Simulation summary

Mo$_2$DyCsO$_8$ (P2/c) by r2SCAN (remark: without LO-TO splitting) → highest phonon wavenumber at q = 0 (without LO–TO splitting) 970 cm⁻¹
B2 RuAl (Pm-3m), at 300 K by r2SCAN → cutoff frequency for 50% of the phonon heat transport 91 cm⁻¹, cutoff frequency for 90% of the phonon heat transport 139 cm⁻¹
V$_3$ZrO$_9$ (Cc) by r²SCAN+U → formation energy per atom -2.67 eV per atom
AgZnCr4S8 (F-43m) by r2SCAN → volume per atom 18.3 Å³/atom
MgCdZn2Se4 (I-42m), electrons by r²SCAN with spin–orbit coupling → Seebeck coefficient S at T = 300 K and doping concentration 1e+18 cm⁻³ -253 μV/K, Seebeck coefficient S at T = 300 K and doping concentration 1e+19 cm⁻³ -93 μV/K, Seebeck coefficient S at T = 300 K and doping concentration 1e+20 cm⁻³ -25 μV/K
Sc$_2$Se$_3$ (Fddd) by r2SCAN → √⟨u²⟩ per Cartesian component for Sc at 0 K 0.048 Å, √⟨u²⟩ per Cartesian component for Se at 0 K 0.042 Å
PdHg$_2$Rb$_2$Cl$_8$ (C2/m) by HSE06 → high-frequency dielectric constant ε$_∞$ 3.24, refractive index n 1.80, double refraction 0.167, R (below E$_g$) 0.082, electronic polarizability 35.6 Å³ per formula unit
InCoTeO$_6$ (P312), at T = 300 K by r²SCAN+U → lattice thermal conductivity along the a axis 21 W/mK, lattice thermal conductivity along the b axis 21 W/mK, κ$_L$,c 17 W/mK